Calculated properties

Crystal; System; Method; Remark; Integrated s spin density within the atom's PAW sphere [electrons]; p-electron spin moment of the atom within its PAW sphere [electrons]; d spin density integrated over the atom's PAW sphere [electrons]
reduced-density amorphous InGaZnO4 (ρ = 4.75 g cm⁻³); "Ga atom (neighbours O at 1.82, 1.83, 1.85 and 1.88 Å; nearest metal Ga at 2.85 Å; 4.77 Å from the defect) at an O vacancy holding one H (charge 0; as H on metal; the missing O was bonded to 2 In and 1 Ga; nearest metals Ga at 1.7 Å, In at 2.7 Å, Zn at 3.3 Å, Ga at 3.3 Å and In at 3.4 Å)"; LAK on r2SCAN geometries; a learned potential made the glass; 0.002; 0.002; 0.001